anatase (TiO2), V_Ti, net spin 2 μB at charge 0 and 1 μB at charge -1, in a metastable form at charge 0 by DD-r2SCAN (remark: one charge is never the lowest (negative U); one vibration describes it poorly; from an extrapolated curve; such values missed their lab check) -> mean number of phonons emitted (Huang–Rhys factor) on relaxing in charge state 0 from the charge -1 geometry 67
A-La2O3, V_O–Al_La pair, charge +1, spin 1/2, on the O site with 6 La at a mean 2.73 Å, about Cs symmetry, nucleus: La with 6 O at 2.34 to 2.70 Å, with the most spin by DD-PBE0 on HSE06 geometries -> local spin population from Voronoi analysis 0.179 electrons
(Mg, Zr)-codoped w-Al0.75Sc0.25N with Mg on 2.08% and Zr on 2.08% of cation sites, stress-free, one quasi-random Al34Sc12ZrMgN48 cell by HSE06 on r2SCAN+rVV10 geometries (remark: this method missed its lab check) -> computed band-gap energy (counting any defect levels) 4.71 eV
wurtzite InN, Sr_In by DD-RSH-CAM -> distance between Sr and its nearest neighbor N in the +1 charge state 2.37 Å, Δr(Sr) from the lattice site, q = +1 0.15 Å, distance between Sr and its nearest neighbor N in the 0 charge state 2.38 Å, Δr(Sr) from the lattice site, q = 0 0.16 Å, distance between Sr and its nearest neighbor N in the -1 charge state 2.37 Å, Δr(Sr) from the lattice site, q = -1 0.01 Å
a-InGaZnO (In:Ga:Zn = 5:1:6), Zn atom (bonded to 4 O at 1.92 to 2.03 Å), defect-free, quenched sample 5 by r2SCAN with semicore states (remark: such values missed their lab check; a learned potential made the glass) -> C_Q(⁶⁷Zn) 18.8 MHz
α-cristobalite SiO2(101) surface with 4.9 single silanol groups per nm², band of the Si-O stretch of OH bonded to Si (mixed with the bend of OH bonded to Si; motion of the slab's own bonds; 6 modes per cell) at the reacting site before the step O-H* + SiMe2(NMe2)2 → O-SiMe2(NMe2)* + HNMe2, 1.6 nm² cell by rev-vdW-DF2 -> avg. bond length (stretching bonds) 1.645 Å
adsorbed Mg monomer on the half-monolayer (2×1) phase of O on Mo(110) (O in threefold hollow sites), including any reaction with the surface by RPBE (remark: the same calculation in r2SCAN+rVV10 missed its lab check; it reacts with the surface, and a lower structure may well be missing) -> adatom binding energy Eb, free-atom reference (positive = bound) 1.41 eV
amorphous HfO2 surface with F at an areal density of 6.7 atoms/nm², O atom (bonded to C, and to 2 Hf of the surface) of intact adsorbed HCOOH, coverage 0.84 per nm² by r2SCAN on r2SCAN+rVV10 geometries (remark: one small patch, and a learned potential made the glass; the surface is metastable, as it has a lower form; at best metastable, as a reacted form is lower; a bond of the surface opens) -> initial-state Bader charge of O (no core hole) -1.27 e, Bader charge on core-ionised O, counting the hole's positive charge -0.73 e, Bader electrons gained by the adsorbate upon core-hole creation (overestimates the charge transfer) 0.18
aluminum fluoride (AlF3), recoiling Al atom, α-AlF3 structure, bonded to 6 F, 176-atom cell at 0 K, kicked about 3° off [11-20], 38° from pointing at a bonded neighbour, on a line that passes 0.2 Å from the Al atom 4.8 Å ahead, one trajectory after a recoil of 61.6 eV by r2SCAN molecular dynamics -> number of surviving Al vacancies 1, number of surviving F vacancies 1, residual misplaced atom count (interstitial, shifted or anti-site) 5, number of atoms relocated to another lattice site of their own species 2, final displacement of the primary knock-on atom 2.8 Å
(Mg, Ge)-codoped w-AlN with Mg on 12.5% and Ge on 12.5% of cation sites, stress-free, one quasi-random Al36Mg6Ge6N48 cell, uniform polarization reversal through the layered hexagonal structure by r²SCAN (remark: not checked against measurements) -> ΔEsw (switching barrier) 244.9 meV per formula unit, energy of the polarization-reversed state with respect to the starting state, for a fixed dopant arrangement -3.3 meV per formula unit, ½ΔP on switching, c-axis component 132.8 μC/cm²
wet-etch reaction in which aqueous F⁻ breaks the Si-Si bond of silicon modeled as a Si(OH)3-SiH2F cluster, 3 further explicit waters, etchant at 1 mol/L, associative path by r2SCAN-D4/SMD//B3LYP-D4 (remark: this method missed its lab check) -> relative Gibbs energy of the pre-reactive complex (25 °C, separated reactants as zero) 3.3 kJ mol⁻¹, Gibbs energy of activation Δ‡G for TS1 measured from the isolated reactants (formation of the Si-F bond, 25 °C) 23.6 kJ mol⁻¹, ΔGIM relative to the sum of the isolated reactants (adduct intermediate, T = 25 °C) 14.7 kJ mol⁻¹, G_rel(TS2) for Si-Si scission and H transfer (T = 25 °C, isolated reactants = 0) 50.1 kJ mol⁻¹, relative Gibbs energy of the post-reaction complex (25 °C, separated reactants as zero) -97.9 kJ mol⁻¹
a-InGaO (In:Ga = 1:5), O atom (of those within 4 Å) whose 1s level changes most at interstitial H (charge -1) by LAK on r2SCAN geometries (remark: such values missed their lab check; a learned potential made the glass; some sites include a lasting rearrangement of the glass; most sites probably have a lower form) -> mean magnitude of the ¹⁷O quadrupolar coupling constant C_Q over the 8 sites coordinated by 1 In and 2 Ga 5.32 MHz, mean magnitude of the ¹⁷O quadrupolar coupling constant C_Q over the 5 sites coordinated by 1 In and 3 Ga 2.73 MHz
CH3NC(CH3)NCH2 on η2-CuAl(001), Al/Cu termination, axes chosen so that b < c < a by rev-vdW-DF2 (remark: this method missed its lab check) -> binding energy to the surface (negative if bound) -3.63 eV, reaction energy to form it from the gases CH4, NH3 and H2 2.51 eV
lithium fluoride (LiF) [Fm-3m], in shear on (111) along [11-2], other stresses relaxed by r²SCAN -> shear stress based on instantaneous area at a shear strain γ of 1.4% 0.76 GPa, shear stress based on instantaneous area at a shear strain γ of 3.5% 1.87 GPa, shear stress based on instantaneous area at a shear strain γ of 7% 3.83 GPa, shear stress based on instantaneous area at a shear strain γ of 10.5% 5.67 GPa, shear stress based on instantaneous area at a shear strain γ of 14% 7.33 GPa, shear stress based on instantaneous area at a shear strain γ of 17.5% 8.75 GPa
MgO [Fm-3m], B on Mg's site next to B on Mg's site, charge -1, spin 1/2, about C2v symmetry, nucleus: B with 2 O at 1.44 to 1.50 Å, 1 B at 1.55 Å and 1 Mg at 2.39 Å, part of the defect and with the most spin, mean of 2 alike by r2SCAN on HSE06 geometries (remark: in a test radical the isotropic part was over 25% off the all-electron value) -> isotropic component of the boron-11 hyperfine interaction 23.7 MHz, A_dip(¹¹B) (A∥ = A_iso + 2A_dip) 28.5 MHz
ruthenium silicide (RuSi) [Pm-3m], vacancy-mediated migration of iron, on Si's site, paired with a vacancy of Si by optB86b-vdW on r2SCAN geometries (remark: not checked against measurements) -> vacancy–solute binding energy, positive for attraction -0.03 eV